ωB97M-V//ωB97X-D3(BJ) predicts that the gas-phase dissociative electron attachment e⁻ + PhCHO → Ph⁻ + HCO (parent molecule: benzaldehyde) (remark: not checked against measurements) has a thermochemical reaction threshold ΔE(0 K) of 3.10 eV. transition-state theory on ωB97M-V//r²SCAN+rVV10 predicts that the reaction [C2H3O2]* + Ru(dmbd)(CO)3 → [C2H3O2]Ru(dmbd)(CO)2* + CO (Ru(dmbd)(CO)3 = tricarbonyl(2,3-dimethylbutadiene)ruthenium) at a full inhibitor layer of acetic acid (bound by AcOH + NH2* → C2H3O2* + NH3; 4.3 per nm²) on a-Si<sub>3</sub>N<sub>4</sub> slab terminated by NH<sub>2</sub> (4.3 nm⁻²) and NH (4.3 nm⁻²) (1.16 nm² slab cell, gas phase at 10 Pa) (remark: not checked against measurements; from a constrained structure, not a true saddle; its edge-sharing tetrahedra may be unusually reactive; one patch of a glass that a learned potential made; the slab has a lower form; the true top may be higher; with estimated vibrations) has a log10(k/s⁻¹) from the adsorbed state at 250 °C of -6.9. HSE06 ΔSCF on r²SCAN+rVV10 geometries predicts that a Cl atom (bonded to Zr) of intact adsorbed ZrCl4 on amorphous HfO<sub>2</sub> surface with OH at an areal density of 6.7 nm⁻² (coverage 0.84 × 10¹⁴ cm⁻²) (remark: not checked against measurements; one small patch, and a learned potential made the glass; a bond of the surface opens) has a Cl 2p3/2 binding energy shift relative to Cl bonded to Zr in gas-phase ZrCl<sub>4</sub> of -3.05 eV. r2SCAN predicts that an O atom (bonded to 1 In and 2 Ga; 3.30 Å from the defect) at an O vacancy holding one H (charge -1; as H on metal; the missing O was bonded to 1 Ga and 2 Zn; nearest metals Zn at 1.3 Å, Zn at 1.6 Å, Ga at 1.7 Å, In at 3.1 Å and Zn at 3.5 Å) in amorphous InGaZnO4 of low density (5.24 g/cm³) (remark: not checked against measurements; a learned potential made the glass; metals trap two of the electrons, and in HSE06 such forms are almost never as stable as charge +1; without the cell's charged background, about 0.2 eV higher per unit of positive charge; with the core hole its sign may differ) has an O 1s binding energy shift without final-state effects, relative to the O average in the defect-free film of -0.18 eV and an initial-state O 1s core-level shift (CLS) from the same atom's binding energy in the pristine structure of -0.34 eV. HSE06 on r²SCAN geometries predicts that an O atom (bonded to 2 In and 1 Ga; 3.40 Å from the defect) at an O vacancy holding one H (charge +1; as H on metal; the missing O was bonded to 2 In and 1 Ga; nearest metals In at 2.1 Å, In at 2.1 Å, Ga at 2.8 Å, Zn at 3.7 Å and Ga at 3.9 Å) in amorphous 2:1:1 indium-gallium-zinc oxide (remark: such values missed their lab check; a learned potential made the glass; includes a lasting rearrangement of the glass) has a C_Q (e²qQ/h) of ¹⁷O of 5.10 MHz. RPBE on r²SCAN geometries predicts that Ti on Ru's site at the coherent twin boundary on (111) in ruthenium (Fm-3m, no. 225) (remark: not checked against measurements) has a ΔE<sub>seg</sub> (site adjacent to the fault plane, nearest position, negative = segregation favored) of 0.012 eV and an E<sub>seg</sub> at the most stable site near the fault, negative for binding of -0.070 eV. DD-RSH-CAM predicts that Se-site Br (Br<sub>Se</sub>) in 2H-molybdenum diselenide (remark: this method missed its lab check) has an upper limit of the stable charge-state range of 1 e. RPBE//rev-vdW-DF2 predicts that the loss of one H atom from adsorbed CH<sub>3</sub>NHCCH<sub>2</sub> to the Co(0001) surface, leaving CH<sub>2</sub>CNHCH<sub>2</sub>* and H* has an activation barrier relative to the adsorbed reactant of 1.08 eV. LDA predicts that the perovskite phase of KNbO<sub>3</sub> ((001) film, biaxial ε<sub>∥</sub> = +3%, SG Amm2, pc axes a ≤ b) (remark: not checked against measurements) has a mean polar displacement Δ_Nb along a of 0.166 Å, an average Nb polar off-centering along b of 0.166 Å and a mean Nb polar displacement along the c axis of 0.000 Å. harmonic transition-state theory on optB88-vdW//rev-vdW-DF2 gives the cleavage of chain-like *C6 into *CCCC and *C2 on the (110) facet of Mo (chain-C6: a chain of bare carbon atoms) (remark: the same calculation in rev-vdW-DF2 missed its lab check on barriers) a log10 of the forward rate coefficient in s⁻¹ at 200 °C of 7.2, a log10 of the forward rate coefficient in s⁻¹ at 300 °C of 8.3, a log10 of the forward rate coefficient in s⁻¹ at 400 °C of 9.1 and a log10 of the backward rate constant in site⁻¹ s⁻¹ at 300 °C and unit coverages of -0.3. ωB97X-D3(BJ) gives gaseous AsCl⁺ (doublet, cation of: arsenic monochloride) a distance between the arsenic and chlorine atoms of 2.026 Å. transition-state theory on HSE06-D3(BJ)//r²SCAN+rVV10 predicts that the etch step (*O)2SiF2 + HF(g) + H2O(g) → (*O)SiF3 + *OH + H2O(g) (HF breaking the Si-O back bond, with H2O as the proton's relay; once the site has reacted with 1 HF) on alpha-cristobalite SiO<sub>2</sub> (101) surface bearing 4.9 F per square nanometre (1.63 nm^2 surface supercell) (remark: r2SCAN+rVV10 missed its lab check on barriers) has a log10 of the unimolecular rate constant in s⁻¹ at 25 °C, adsorbed state to transition state of -1.4, a log10 of the unimolecular rate constant in s⁻¹ at 250 °C, adsorbed state to transition state of 3.6 and a log10 of the unimolecular rate constant in s⁻¹ at 600 °C, adsorbed state to transition state of 6.2. r²SCAN+rVV10 gives a 3-atom Bi cluster on bare NiSi(010), in the setting Pnma, whose b is the shortest axis (lowest form found, including any reaction with the surface) (remark: may include a change of the surface itself; it reacts with the surface, and a lower structure may well be missing; the thin slab distorts; the surface is metastable, as it has a lower form) a minimum Bi–Bi distance within the cluster of 3.04 Å, a shortest bond length to surface Ni of 2.64 Å, a q<sub>B</sub>(cluster) of 0.46 e, a net Hirshfeld spin moment of the cluster of 0.0 μB and an adhesion energy of the cluster to the support, without cluster relaxation energy (positive = attractive) of 7.97 eV. r²SCAN+rVV10 gives the band of the symmetric C-H stretch of CH2 bonded to C and Si (mixed with the symmetric C-H stretch of CH2 bonded to two C; one mode per cell) at the reacting site after the step Si-H* + Si(nPr)Cl3 → Si-Si(nPr)Cl2* + HCl on (2×1)-reconstructed Si(100) surface with each dimer atom capped by a single H (supercell cross-section 1.2 nm²) (remark: the product may have lower forms) a mean length of the bonds involved in the stretch of 1.099 Å, a bond-projected interatomic force constant in Cartesian coordinates of 28.9 eV/Å² and a relative contribution of the named vibration to the band of 57 %. r²SCAN + spin-orbit coupling + Boltzmann transport with a constant relaxation time predicts that rock-salt niobium carbide (Fm-3m, no. 225) (r2SCAN lattice parameters and atomic positions) (remark: the same calculation in r2SCAN missed its lab check on Hall coefficients for a constant mean free path) has a 295 K ordinary Hall coeff. (low field, − for electrons, + for holes) of -0.935 ×10⁻¹⁰ m³/C. harmonic transition-state theory on rev-vdW-DF2 predicts that the reaction CH2CN* → CHCN* + H* on Si-terminated NiSi2(111) (remark: this method missed its lab check on barriers) has a log10 of the forward rate coefficient in s⁻¹ at 200 °C of 1.4, a log10 of the forward rate coefficient in s⁻¹ at 300 °C of 3.4, a log10 of the forward rate coefficient in s⁻¹ at 400 °C of 4.8 and a log10 of the backward rate constant in site⁻¹ s⁻¹ at 300 °C and unit coverages of 5.5.